DFT results

According to HSEsol+SOC, In2La3 (space group No. 71) (-3.6% biaxial strain in the (010) plane) has a volume per atom of 29.6 Å^3/atom.
At the r2SCAN meta-GGA level, Cl2F4PtRb2 (space group No. 139) (on the lattice of Cs2PtF4Cl2) (remark: without LO-TO splitting) shows an ω_max(Γ) of 559 cm^-1.
At the v2-sregTM level, Ca2MgS3 (space group No. 71) shows a m_h* (harmonic average over directions) of 0.535 m_e.
According to DFT (PBEsol), Hg3SSe2 (space group No. 156) (at 4 GPa) (remark: without LO-TO splitting) has an ω_max(Γ) of 290 cm^-1.
At the PBEsol+DMFT level, LiNbO2 (lithium niobite) (space group No. 160) shows a maximum dynamically screened moment of a d shell in the paramagnetic state of 0.052 Bohr magnetons and a largest instantaneous d-shell moment m_inst of 1.512 Bohr magnetons.
At the DFT (PBEsol) level, Al2NP (space group No. 160) (remark: without LO-TO splitting) shows an ω_max(Γ) of 640 cm^-1.
According to LAK, SrTiF6 (space group Fm-3m) (remark: doubtful: it includes the strain energy of another functional's geometry) has a formation enthalpy of -3.97 eV per atom.
According to DFT (PBEsol), Hg2MgMnTe4 (space group No. 115) (remark: not the ground state) has a transverse acoustic velocity v_T in polycrystalline form of 1.407 km/s and a θ_D from elastic constants of 147.1 K.
According to DFT (PBEsol), chalcopyrite CuAlS2 (space group I-42d) (+3% uniaxial strain along [001], other dimensions held) has an E_strain of 6.132 meV per atom and a uniaxial stress σ (positive in tension) of 3.583 GPa.
At the DFT (PBEsol) level, Ag2LaP2Sr (space group No. 164) shows an electronic density of states near the Fermi level (within about 0.2 eV) of 0.381 states/eV per atom, a Hill-averaged shear modulus G_H of 41.79 GPa, an E_VRH of 106.0 GPa, an elastic stiffness c11 of 161.0 GPa, an elastic stiffness c12 of 61.05 GPa and an elastic stiffness c13 of 45.67 GPa.
According to DFT (PBEsol), BaCa3Ge4Zn4 (space group No. 12) (-2.4% uniaxial strain along [001]) (remark: without LO-TO splitting) has an ω_max(Γ) of 249 cm^-1.
According to DFT (PBEsol), AsF5K2O (space group No. 107) has a bulk modulus K of 19 GPa.
According to MACE-MPA-0 (machine-learned potential), IrPrPt (space group No. 74) (-3% uniaxial strain along [100]) has an E_strain of 7.737 meV per atom and a uniaxial stress σ (positive in tension) of -4.373 GPa.
According to PET-OMat-S+D3(BJ) (machine-learned potential), GeNiTi (space group No. 62) (+1.5% biaxial strain in the (001) plane) has an E_strain of 4.453 meV per atom and a mean biaxial stress (tension positive) of 3.542 GPa.
At the DFT (PBEsol) level, AlNaS2 (space group No. 160) shows a θ_D from elastic constants of 455.1 K.
At the HSE06 hybrid DFT level, Ag3Nb4 (space group No. 191) shows a lowest Γ-point phonon frequency excluding acoustic modes (imaginary reported as negative) of 81.18 cm^-1.
According to PET-OMat-S (machine-learned potential), LaRhAs (space group I41md) has a lowest Γ-point phonon frequency excluding acoustic modes (imaginary reported as negative) of 49.57 cm^-1.
According to vdW-DF3-opt2, N2Ti3W (space group No. 74) has a formation enthalpy of -1.20 eV per atom.
At the DFT (PBEsol) level, In3GaP3As (space group R3m) shows a formation enthalpy of -0.22 eV per atom.
At the PET-OMat-S (machine-learned potential) level, Fe6SnSi (space group P4/mmm) shows a lowest Γ-point phonon frequency excluding acoustic modes (imaginary reported as negative) of 104.0 cm^-1.
According to MACE-MPA-0 (machine-learned potential), Cl6InSr2Tl (space group No. 146) has a bulk modulus K of 18 GPa.
At the WC level, LiSc2TaO6 (space group R3) shows a bulk modulus K of 121 GPa.
According to DFT-LDA, delta-Sb2Te has a volume per atom of 30.2 Å^3/atom.
At the r²SCAN+D3(BJ) level, S6TiZr (space group No. 6) shows a volume per atom of 19.7 Å^3/atom.